First-principles data

With DFT-r2SCAN, we obtain for FeMgO₂ (P4/mmm) a density of 4.866 g/cm³, a mean nearest-neighbour (NN) spacing of 2.112 Å and an avg. NN distance at the Fe site (6 neighbors) of 2.123 Å.
With DD-r2SCANH, we obtain for RuTaLiGe (F4̄3m) a calculated smallest valence-to-conduction band gap at the same k-point of 2.057 eV.
With DFT-PBEsol, we obtain for MgIn₂ (I4/mcm) a near-Fermi-level density of states (DOS, window half-width ≈ 0.2 eV) of 0.417 states/eV per atom, a ħω_p (directional average) of 8.203 eV, an intraband plasma energy for polarisation parallel to the basal plane of 8.096 eV, a c-axis Drude plasma frequency of 8.413 eV, a direction-averaged ρλ of 9.157 10⁻¹⁶ Ω m² and a basal-plane resistivity scaling figure of merit (ρ0λ) of 9.452 10⁻¹⁶ Ω m².
With DFT-PBEsol, we obtain for Ni₄Co₄RuCu (P2/m) a formation energy per atom of 0.09 eV/atom.
With HSEsol, we obtain for TaAuCuZn (F-43m) (on the lattice of HfAuCuZn) a near-Fermi-level density of states (DOS, window half-width ≈ 0.2 eV) of 0.380 states/eV per atom and a mean Fermi speed of 5.522 10⁵ m/s.
With rVV10, we obtain for Nb₂Se₃Te (P6̄m2) a density of 6.300 g/cm³, a mean nearest-neighbour (NN) spacing of 2.692 Å, a lattice constant a of 3.548 Å, a lattice parameter c of 26.61 Å and an avg. NN distance at the Nb site (6 neighbors) of 2.692 Å.
Calculations on V₂BaF₆ (P3̄1m) with TM (remark: not the ground state) yield an atomic volume of 16.1 Å3/atom.
Calculations on Ta₂NbC₂ (R3̄m) (in the NbV₂C₂ lattice) with DFT-HSE06 yield a near-Fermi-level density of states (DOS, window half-width ≈ 0.2 eV) of 0.196 states/eV per atom.
With DFT-r2SCAN, we obtain for NaScSe₂ (R3m) a total (electronic + ionic) dielectric constant of 13.1.
With DFT (LDA), we obtain for NaLiNb2S4 (P-3m1) a formation energy per atom of -1.46 eV/atom.
With DFT-r2SCAN, we obtain for AgSeO3 (P21/m) (+4.5% biaxial strain in the (001) plane, other dimensions held) a lowest optical phonon frequency at Γ (imaginary shown as negative) of -281.5 cm-1.
Calculations on InAgZn (P4/nmm) (in the AuAgIn lattice) with r2SCAN+SOC yield a near-Fermi-level density of states (DOS, window half-width ≈ 0.2 eV) of 0.245 states/eV per atom.
With DFT-PBEsol, we obtain for Ag₂Nb (P6/mmm) an atomic volume of 16.7 Å3/atom.
Calculations on AlGaZn₂Sc (Imm2) with DFT-PBEsol (remark: without LO-TO splitting) yield a maximum zone-center phonon frequency (no LO-TO splitting) of 301 cm-1.
With DFT-HSE06, we obtain for Ga₄Pt₂ZrHf (Amm2) (at 16 GPa) a calculated VBM–CBM gap of 0.00 eV.
With DFT-HSE06, we obtain for CdSiTeO6 (P312) (remark: without LO-TO splitting) a maximum zone-center phonon frequency (no LO-TO splitting) of 766 cm-1.
With PET-OMAD-S (machine-learned potential), we obtain for BaSr₂BN₃ (P4/mmm) (remark: doubtful: the cell is unstable against strain in DFT) an elastic stiffness c11 of 101.4 GPa, an elastic stiffness c12 of 38.69 GPa, an elastic stiffness c13 of 33.56 GPa, an elastic stiffness c33 of 151.4 GPa and an elastic stiffness c44 of -17.28 GPa.
Calculations on Y₂La₂Ge₂O (I4/mmm) (in the La₂Y₂Sn₂O lattice) with DFT-HSE06 (remark: doubtful: the average over energy may be far from the value at the Fermi level itself, and can even change the other way) yield a near-Fermi-level density of states (DOS, window half-width ≈ 0.2 eV) of 0.857 states/eV per atom.
With DFT-r2SCAN, we obtain for ZrBa₂Li₂Se₄S (Cm) a formation energy per atom of -1.90 eV/atom.
With DFT-r2SCAN, we obtain for B19 MoIr (Pmma) a formation energy per atom of -0.35 eV/atom.
With DFT-r2SCAN, we obtain for AgLi₂NaI₄ (I4̄2m) (uniaxially strained by -3% along [110]) a calculated VBM–CBM gap of 3.62 eV.
With SevenNet-0 (machine-learned potential), we obtain for TaPtAl (F-43m) (remark: without LO-TO splitting) a maximum zone-center phonon frequency (no LO-TO splitting) of 277 cm-1.
Calculations on TaSrP₂O₈ (C2/m) with PET-OMat-S (machine-learned potential) (remark: without LO-TO splitting) yield a maximum zone-center phonon frequency (no LO-TO splitting) of 1152 cm-1.
With DFT (LDA), we obtain for CuIr₂Nb (I4/mmm) a formation energy per atom of -0.35 eV/atom.
With DFT-r2SCAN, we obtain for Ag₃Zr₂ (P4/nmm) (-2% (100) biaxial strain) a near-Fermi-level density of states (DOS, window half-width ≈ 0.2 eV) of 0.558 states/eV per atom, a strain energy per atom of 3.736 meV atom⁻¹ and an average in-plane stress (tensile positive) of -1.538 GPa.
Calculations on SnInAlSrO₆ (R3) (-2% (112̄0) biaxial strain) with DFT-PBEsol yield a lowest optical phonon frequency at Γ (imaginary shown as negative) of 109.5 cm-1, a direction-averaged optical dielectric constant of 3.512 and a directionally averaged long-wavelength refractive index of 1.874.
Calculations on FeZr₂ (Cmcm) with HSE12s (remark: doubtful: it relaxed to a cell whose proportions differ from the given one's by over 8%) yield a near-Fermi-level density of states (DOS, window half-width ≈ 0.2 eV) of 0.636 states/eV per atom, a spin polarisation near the Fermi level of 13.36 % and a largest single-site spin moment (m_max) of 3.515 μB.
With DFT-PBEsol, we obtain for V₂Mo (Fd3̄m) a near-Fermi-level density of states (DOS, window half-width ≈ 0.2 eV) of 0.621 states/eV per atom, a GH of 80.66 GPa, a modulus of elasticity (Hill average) of 216.7 GPa, an elastic stiffness c11 of 344.1 GPa, an elastic stiffness c12 of 173.7 GPa and an elastic stiffness c44 of 77.74 GPa.
With AM05, we obtain for ZnAgAu₂ (P4/mmm) (at 12 GPa) (remark: doubtful: the cells may differ in a second way, such as a distortion that only some of them made, so their differences needn't come from the stated change) a near-Fermi-level density of states (DOS, window half-width ≈ 0.2 eV) of 0.277 states/eV per atom and a mean Fermi speed of 10.02 10⁵ m/s.
With DFT-r2SCAN, we obtain for MgAs₂O₆ (C2/m) (remark: doubtful: two programs disagree under PBEsol) a mean nearest-neighbour (NN) spacing of 1.719 Å.
Calculations on CaMg3Se4 (Cm) with DFT-PBEsol yield an atomic volume of 28.0 Å3/atom.
With r2SCAN+rVV10, we obtain for Y5ScSe3S3 (Cm) a formation energy per atom of -2.19 eV/atom.